First-principles data

[r2SCAN+rVV10] As1 Rb2 Sb1 Sn2 in #156: shortest Sn–As distance = 2.78 Å, shortest Sn–Sb distance = 2.87 Å, shortest Rb–As distance = 3.43 Å, shortest Rb–Sb distance = 3.62 Å
[r2SCAN] intermetallic BaIn2Sn9 in #166: Sn 5s orbital occupancy per atom = 1.6, occupied Sn 5s band centre relative to EF = -6.77 eV, Sn 5p orbital occupancy per atom = 2.5, occupied Sn 5p band centre relative to EF = -3.17 eV
[r2SCAN] Hf3Mo2Au in P4/mmm: imaginary part of the dielectric constant due to interband transitions at 3 eV = 18, imaginary part of the dielectric constant due to interband transitions at 5 eV = 11
[r2SCAN] barium strontium uranium oxide BaSr2UO6 in #7: mean Bader atomic volume of barium = 24.0 Å³, mean Bader atomic volume of strontium = 17.2 Å³, mean Bader atomic volume of uranium = 14.1 Å³, mean Bader atomic volume of oxygen = 15.9 Å³
[r2SCAN] calcium palladium arsenide Ca2Pd8As in #38: lightness (L*) = 82, CIE 1976 a* coordinate = -2, CIELAB yellow-blue coordinate b* = 5, C* = 5
[r2SCAN] intermetallic Ca2Mg3Rh2 in #12: volume-normalised absorption cross-section of a small spherical particle in water over 400–700 nm = 26 μm²/μm³, volume-normalised absorption cross-section of a small spherical particle in water over 700–1350 nm = 6.5 μm²/μm³
[r2SCAN] gallium niobium fluoride GaNbF6 in #148: stiffness coefficient c15 = -3.0 GPa
[r2SCAN] intermetallic Mg4AuIn2 in #139: Au 5d orbital occupancy per atom = 9.8, occupied Au 5d band centre relative to EF = -5.31 eV, In 5s orbital occupancy per atom = 1.5, occupied In 5s band centre relative to EF = -5.48 eV, In 5p orbital occupancy per atom = 2.9, occupied In 5p band centre relative to EF = -2.93 eV